Calculated properties

r2SCAN+rVV10 predicts that CrSe2 (P-3m1) (orbitals: Cr Se) has a share of Cr s in the states at a free layer's Fermi level of 0.00 %, a share of Cr d in the states at a free layer's Fermi level of 44 %, a share of Se s in the states at a free layer's Fermi level of 0.00 % and a share of Se p in the states at a free layer's Fermi level of 53 %.
r2SCAN+rVV10 predicts that PdCrTe₄ (P2/m, monoclinic) (orbitals: Cr Pd Te) has a share of Cr s in the states at a free layer's Fermi level of 0.00 %, a share of Cr d in the states at a free layer's Fermi level of 10 %, a share of Pd s in the states at a free layer's Fermi level of 0.00 %, a share of Pd d in the states at a free layer's Fermi level of 6 %, a share of Te s in the states at a free layer's Fermi level of 2 % and a share of Te p in the states at a free layer's Fermi level of 78 %.